Hf4CuSi4 (C2/m) by r2SCAN -> bulk modulus 161 GPa